HfTi₅N₅ (space group C2/m, #12)
functional: r2SCAN meta-GGA
formation enthalpy: -1.82 eV atom⁻¹

Zr₅TaC₆ (space group C2/m, #12)
functional: r2SCAN meta-GGA
intrinsic resistivity at 300 K: 17.5 micro-ohm cm

Al4SiC4 (space group Pnma), temperature: 300
functional: Boltzmann equation in r²SCAN
r²SCAN-calculated mean κph at 300 K: 18.6 W m-1 K-1
lowest principal lattice thermal conductivity at 300 K from the phonon Boltzmann equation with r2SCAN force constants: 16.55 W m-1 K-1
κph anisotropy ratio (max/min, 300 K, r2SCAN-BTE): 1.23
mean ratio of phonon line width to phonon frequency at 300 K (DFT-BTE, r2SCAN): 1.99 %
r2SCAN BTE coherent share of κ_lat at 300 K: 4.12 %

BaLa₂PdO₅ (space group P4/mbm, #127), (101) facet
functional: r2SCAN meta-GGA
valence band maximum below the vacuum level: 3.84 eV

Ag₂HgGeTe₂Se₂ (space group C2, #5)
functional: r²SCAN+rVV10
G: 13 GPa
E-modulus: 33 GPa

HfZr₅N₆ (space group C2/m, #12)
functional: r²SCAN with the coupling to phonons
r2SCAN Sommerfeld coefficient: 16.34 mJ/(mol K²)

Cs₄BaI₅ (space group R3̄m, #166), (101̄4) facet
functional: r2SCAN meta-GGA
vacuum work function: 2.03 eV

Ca₃CdTe₄ (space group P4̄3m, #215)
functional: r2SCAN meta-GGA
formation enthalpy: -1.35 eV atom⁻¹

CaFeOSe (space group Pnma)
functional: r²SCANh
formation enthalpy: -1.95 eV atom⁻¹

ZrTe₄ (space group P4/mcc, #124)
functional: r2SCAN meta-GGA
mass per unit volume: 6.13 g/cm3
energy above the lowest-energy combination of other phases: 24 meV per atom
cohesive energy per atom: 3.61 eV atom⁻¹
total DOS at the Fermi energy: 0.20 per eV per atom

Ba₃Er₄O₉ (space group R32, #155)
functional: r²SCANh
remark: 4f levels left out
computed lowest direct bandgap: 4.63 eV
computed band-gap energy (incl. SOC): 4.61 eV

La4IrAl (space group F-43m)
functional: r2SCAN meta-GGA
formation enthalpy: -0.51 eV atom⁻¹

CoScTe (space group F4̄3m, #216)
functional: r²SCAN's bands fitted to HSE06's (with spin-orbit coupling)
band gap used in the calculation (HSE06 with spin-orbit coupling): 1.25 eV

hafnon (HfSiO₄)
functional: r2SCAN meta-GGA
high-frequency dielectric constant ε∞: 3.71
wavenumber of the softest optical phonon: 144 cm^-1
max. Gamma-point phonon frequency (incl. LO/TO splitting): 1110 cm^-1
measured: HfSiO4 (phase not stated): electronic permittivity = 3.8

In₂S (space group P3̄m1, #164)
functional: r²SCAN+rVV10
mass per unit volume: 5.85 g/cm3
energy above the lowest-energy combination of other phases: 84 meV per atom
cohesive energy per atom: 3.18 eV atom⁻¹
total DOS at the Fermi energy: 0.29 per eV per atom
measured: In2S (phase not stated): density = 5.87 g/cm³

K₂Cu₃Ge₄SiO₁₄ (space group P1̄, #2)
functional: r²SCAN+U
net magnetic moment μ: 0.00 μB per atom